At the HSE06 ΔSCF on r2SCAN+rVV10 geometries level, a surface Al atom (bonded to 3 O, and to F of the adsorbate; 0.5 Å above the adsorbate-free surface's top heavy atom) beside reacted HF (split into F (on Al) and H (on O)) on clean α-Al2O3(0001) surface (0.73 nm⁻² coverage) (remark: its lab check passed, but had no case like this; its calibration, in a metal, may not carry over; other products may be lower) shows an Al 2p3/2 core-electron binding energy (CEBE) from the adsorbate-free substrate's vacuum level on a scale anchored to one measured line of 78.54 eV.